Computed values

Compound & Space group & Theory & Remark & Result \\
\hline
RhCuGa$_{2}$ & I-4m2 & PET-OMat-S (machine-learned potential) & - & elastic modulus C$_{44}$ 47.59 GPa; Poisson's ratio from the Hill-averaged bulk and shear moduli 0.376 \\
ordered InGa$_{0.5}$Al$_{0.5}$O$_{3}$ & P-6m2 & PET-OMAD-S (machine-learned potential) & - & elastic modulus C$_{44}$ 98.85 GPa; Poisson's ratio from the Hill-averaged bulk and shear moduli 0.306; v$_{L}$ (polycrystal) 6.863 km/s; v$_{t}$ (polycrystal) 3.627 km/s; Debye temperature derived from elastic moduli 538.5 K \\
ZrCo$_{3}$Al$_{2}$ & P4/mmm & SevenNet-0 (machine-learned potential) & - & elastic modulus C$_{44}$ 61.97 GPa; Poisson's ratio from the Hill-averaged bulk and shear moduli 0.362; v$_{L}$ (polycrystal) 5.968 km/s; v$_{t}$ (polycrystal) 2.774 km/s; Debye temperature derived from elastic moduli 392.8 K \\
ordered AlAs$_{0.2}$Sb$_{0.8}$ & R3m & MACE-MPA-0 (machine-learned potential) & - & elastic modulus C$_{44}$ 22.85 GPa; Poisson's ratio from the Hill-averaged bulk and shear moduli 0.299; Vickers hardness predicted by an empirical model 3.879 GPa; v$_{L}$ (polycrystal) 4.701 km/s; v$_{t}$ (polycrystal) 2.516 km/s; Debye temperature derived from elastic moduli 273.8 K \\
Ti$_{4}$CuAl$_{3}$ & P3m1 & EAM (force field) & - & elastic modulus C$_{44}$ 18.37 GPa; Poisson's ratio from the Hill-averaged bulk and shear moduli 0.356; v$_{L}$ (polycrystal) 5.268 km/s; v$_{t}$ (polycrystal) 2.493 km/s; Debye temperature derived from elastic moduli 325.4 K \\
ordered Hg$_{0.5}$Zn$_{0.5}$S$_{0.5}$Se$_{0.5}$ & R3m & DFT-PBEsol & - & elastic modulus C$_{44}$ 18.54 GPa; Poisson's ratio from the Hill-averaged bulk and shear moduli 0.349; v$_{L}$ (polycrystal) 3.662 km/s; v$_{t}$ (polycrystal) 1.764 km/s; Debye temperature derived from elastic moduli 205.2 K \\
Ca$_{3}$Cd$_{2}$Al & P4/mmm & PET-MAD-S 1.6 (machine-learned potential) & - & elastic modulus C$_{44}$ 34.49 GPa; Poisson's ratio from the Hill-averaged bulk and shear moduli 0.249; v$_{L}$ (polycrystal) 4.090 km/s; v$_{t}$ (polycrystal) 2.365 km/s; Debye temperature derived from elastic moduli 260.4 K \\
ordered Cd$_{0.5}$Zn$_{1.5}$PbO$_{4}$ & R-3m & PET-OMAD-S (machine-learned potential) & - & elastic modulus C$_{44}$ 39.40 GPa; Poisson's ratio from the Hill-averaged bulk and shear moduli 0.364; v$_{L}$ (polycrystal) 4.915 km/s; v$_{t}$ (polycrystal) 2.272 km/s; Debye temperature derived from elastic moduli 325.8 K \\
KFePb2O6 & R3 & MACE-MPA-0 (machine-learned potential) & not the ground state; doubtful: it relaxed to a cell whose proportions differ from the given one's by over 8% & elastic modulus C$_{44}$ 33.13 GPa; Poisson's ratio from the Hill-averaged bulk and shear moduli 0.314; v$_{L}$ (polycrystal) 4.336 km/s; v$_{t}$ (polycrystal) 2.259 km/s; Debye temperature derived from elastic moduli 308.0 K \\
ScZn$_{2}$Al & P4/mmm & PET-OMat-S (machine-learned potential) & - & elastic modulus C$_{44}$ 67.64 GPa; Poisson's ratio from the Hill-averaged bulk and shear moduli 0.246; v$_{L}$ (polycrystal) 5.365 km/s; v$_{t}$ (polycrystal) 3.112 km/s; Debye temperature derived from elastic moduli 400.0 K \\
Ca2CuO2I & R-3m & PET-OMAD-S+D3(BJ) (machine-learned potential) & - & elastic modulus C$_{44}$ 21.71 GPa; Poisson's ratio from the Hill-averaged bulk and shear moduli 0.299; v$_{L}$ (polycrystal) 4.718 km/s; v$_{t}$ (polycrystal) 2.526 km/s; Debye temperature derived from elastic moduli 313.2 K \\
WMo$_{5}$C$_{6}$ & P-6m2 & SevenNet-l3i5 (machine-learned potential) & - & elastic modulus C$_{44}$ 149.0 GPa; Poisson's ratio from the Hill-averaged bulk and shear moduli 0.314; v$_{L}$ (polycrystal) 7.813 km/s; v$_{t}$ (polycrystal) 4.071 km/s; Debye temperature derived from elastic moduli 619.1 K \\
Ta3TiC2Sn2 & P3m1 & PET-OMAD-S (machine-learned potential) & - & elastic modulus C$_{44}$ 93.19 GPa; Poisson's ratio from the Hill-averaged bulk and shear moduli 0.303; v$_{L}$ (polycrystal) 4.724 km/s; v$_{t}$ (polycrystal) 2.510 km/s; Debye temperature derived from elastic moduli 337.6 K \\
TiTaSi3C5 & P3m1 & SevenNet-0 (machine-learned potential) & - & elastic modulus C$_{44}$ 59.75 GPa; Poisson's ratio from the Hill-averaged bulk and shear moduli 0.334; v$_{L}$ (polycrystal) 7.384 km/s; v$_{t}$ (polycrystal) 3.688 km/s; Debye temperature derived from elastic moduli 543.6 K \\
Nb$_{3}$VP$_{4}$ & P3m1 & PET-OMat-S (machine-learned potential) & doubtful: it relaxed to a cell whose proportions differ from the given one's by over 8% & elastic modulus C$_{44}$ 129.9 GPa; Poisson's ratio from the Hill-averaged bulk and shear moduli 0.317; v$_{L}$ (polycrystal) 6.402 km/s; v$_{t}$ (polycrystal) 3.312 km/s; Debye temperature derived from elastic moduli 438.8 K \\
LiAlSn$_{2}$O$_{6}$ & R3 & DFT-PBEsol & - & elastic modulus C$_{44}$ 86.45 GPa; maximum zone-centre vibrational frequency of the computational cell 689.7 cm-1; Poisson's ratio from the Hill-averaged bulk and shear moduli 0.238; v$_{L}$ (polycrystal) 6.740 km/s; v$_{t}$ (polycrystal) 3.953 km/s; Debye temperature derived from elastic moduli 593.7 K \\
ZrTa$_{2}$Al$_{4}$ & I4/mmm & SevenNet-0 (machine-learned potential) & - & elastic modulus C$_{44}$ 10.37 GPa; Poisson's ratio from the Hill-averaged bulk and shear moduli 0.420; v$_{L}$ (polycrystal) 4.646 km/s; v$_{t}$ (polycrystal) 1.727 km/s; Debye temperature derived from elastic moduli 222.4 K \\
Zr4PdPt & P4/mmm & PET-OMat-S (machine-learned potential) & - & elastic modulus C$_{44}$ 55.58 GPa; Poisson's ratio from the Hill-averaged bulk and shear moduli 0.341; v$_{L}$ (polycrystal) 4.492 km/s; v$_{t}$ (polycrystal) 2.209 km/s; Debye temperature derived from elastic moduli 271.6 K \\
MgZrAuPd & F-43m & PBEsol+SOC & - & elastic modulus C$_{44}$ 45.39 GPa; Poisson's ratio from the Hill-averaged bulk and shear moduli 0.382; v$_{L}$ (polycrystal) 4.270 km/s; v$_{t}$ (polycrystal) 1.866 km/s; Debye temperature derived from elastic moduli 241.2 K \\
Ru$_{3}$AlNi$_{2}$ & P3m1 & PET-OMat-S (machine-learned potential) & - & elastic modulus C$_{44}$ 101.1 GPa; Poisson's ratio from the Hill-averaged bulk and shear moduli 0.286; v$_{L}$ (polycrystal) 6.265 km/s; v$_{t}$ (polycrystal) 3.431 km/s; Debye temperature derived from elastic moduli 485.0 K \\
BeSeO$_{4}$ & I-4 & MACE-MPA-0 (machine-learned potential) & - & elastic modulus C$_{44}$ 34.57 GPa; Poisson's ratio from the Hill-averaged bulk and shear moduli 0.165; v$_{L}$ (polycrystal) 4.837 km/s; v$_{t}$ (polycrystal) 3.064 km/s; Debye temperature derived from elastic moduli 420.1 K \\
BaCu$_{2}$Si & R-3m & MACE-MPA-0 (machine-learned potential) & - & elastic modulus C$_{44}$ 13.37 GPa; Poisson's ratio from the Hill-averaged bulk and shear moduli 0.281; v$_{L}$ (polycrystal) 4.151 km/s; v$_{t}$ (polycrystal) 2.293 km/s; Debye temperature derived from elastic moduli 271.1 K \\
K2NaAs & F-43m & DFT-PBEsol & - & elastic modulus C$_{44}$ 8.98 GPa; Poisson's ratio from the Hill-averaged bulk and shear moduli 0.317; v$_{L}$ (polycrystal) 3.349 km/s; v$_{t}$ (polycrystal) 1.734 km/s; Debye temperature derived from elastic moduli 189.7 K \\
ordered TlGaS$_{1.5}$Te$_{0.5}$ & P3m1 & MACE-MPA-0+D3(BJ) (machine-learned potential) & - & elastic modulus C$_{44}$ 9.23 GPa; Poisson's ratio from the Hill-averaged bulk and shear moduli 0.285 \\
MgNb2Ir3 & P4/mmm & PET-OMat-S (machine-learned potential) & - & elastic modulus C$_{44}$ 94.04 GPa; Poisson's ratio from the Hill-averaged bulk and shear moduli 0.318; v$_{L}$ (polycrystal) 4.623 km/s; v$_{t}$ (polycrystal) 2.390 km/s; Debye temperature derived from elastic moduli 316.2 K \\
CdZn$_{6}$O$_{7}$ & R3m & DFT-PBEsol & - & elastic modulus C$_{44}$ 25.78 GPa; Poisson's ratio from the Hill-averaged bulk and shear moduli 0.386; v$_{L}$ (polycrystal) 5.523 km/s; v$_{t}$ (polycrystal) 2.382 km/s; Debye temperature derived from elastic moduli 347.1 K \\
TaNiCu & P-6m2 & MACE-MPA-0 (machine-learned potential) & - & elastic modulus C$_{44}$ 54.78 GPa; Poisson's ratio from the Hill-averaged bulk and shear moduli 0.328; v$_{L}$ (polycrystal) 4.795 km/s; v$_{t}$ (polycrystal) 2.427 km/s; Debye temperature derived from elastic moduli 339.4 K \\
In5N4Sb & I-4 & GFN1-xTB (tight binding) & - & elastic modulus C$_{44}$ 16.39 GPa; Poisson's ratio from the Hill-averaged bulk and shear moduli 0.384; Vickers hardness predicted by an empirical model 2.426 GPa; v$_{L}$ (polycrystal) 3.585 km/s; v$_{t}$ (polycrystal) 1.559 km/s; Debye temperature derived from elastic moduli 196.8 K \\
W$_{4}$Pt & R-3m & PET-MAD-S 1.6 (machine-learned potential) & - & elastic modulus C$_{44}$ 90.97 GPa; Poisson's ratio from the Hill-averaged bulk and shear moduli 0.344; v$_{L}$ (polycrystal) 4.584 km/s; v$_{t}$ (polycrystal) 2.234 km/s; Debye temperature derived from elastic moduli 297.7 K \\
CdGaBiSe & R3m & PET-OMat-S (machine-learned potential) & - & elastic modulus C$_{44}$ 14.92 GPa; Poisson's ratio from the Hill-averaged bulk and shear moduli 0.299; v$_{L}$ (polycrystal) 3.149 km/s; v$_{t}$ (polycrystal) 1.687 km/s; Debye temperature derived from elastic moduli 176.7 K \\
Sc$_{2}$MnNi$_{2}$Sn & P-3m1 & MACE-MPA-0 (machine-learned potential) & - & elastic modulus C$_{44}$ 37.63 GPa; Poisson's ratio from the Hill-averaged bulk and shear moduli 0.309; v$_{L}$ (polycrystal) 4.430 km/s; v$_{t}$ (polycrystal) 2.329 km/s; Debye temperature derived from elastic moduli 305.8 K \\
RuPtGaAl & F-43m & HISS & - & elastic modulus C$_{44}$ 113.2 GPa; Poisson's ratio from the Hill-averaged bulk and shear moduli 0.311; v$_{L}$ (polycrystal) 5.544 km/s; v$_{t}$ (polycrystal) 2.905 km/s; Debye temperature derived from elastic moduli 406.4 K \\